[Ga(NH2OH)3(H2O)3]³⁺ in aqueous solution, octahedral, singlet, ligand bound by 3 O on N, protonated at amine N ×3; ligand, in any protonation state: hydroxylamine / ωB97M-V/SMD//B3LYP-D4 with no outer waters / Ga IAO atomic charge: 1.31 e / average net charge per NH2OH ligand from IAO population analysis: 0.33 e / average net charge per water ligand from IAO population analysis: 0.24 e / partial charge on the most positive H atom from intrinsic atomic orbital analysis: 0.452 e
[Ga(C6H19N4)(OH)(H2O)2]³⁺ in aqueous solution, octahedral, singlet, ligand bound by 3 amine N, protonated at amine N; ligand, in any protonation state: triethylenetetramine / ωB97M-V/SMD//B3LYP-D4 with no outer waters / Ga IAO atomic charge: 1.22 e / intrinsic atomic orbital charge on the triethylenetetramine ligand: 1.84 e / net charge of the coordinated OH group in the intrinsic atomic orbital basis: -0.48 e / average net charge per water ligand from IAO population analysis: 0.21 e / partial charge on the most positive H atom from intrinsic atomic orbital analysis: 0.443 e
aqueous [Ga(C3H4N2)2(OH)(H2O)3]²⁺, octahedral, singlet, ligand bound by 2 ring N, protonated at ring N ×2; ligand, in any protonation state: imidazole / ωB97M-V/SMD//B3LYP-D4 with no outer waters / Ga IAO atomic charge: 1.26 e / mean intrinsic atomic orbital charge per imidazole ligand: 0.34 e / average net charge per water ligand from IAO population analysis: 0.21 e / net charge of the coordinated OH group in the intrinsic atomic orbital basis: -0.56 e / partial charge on the most positive H atom from intrinsic atomic orbital analysis: 0.442 e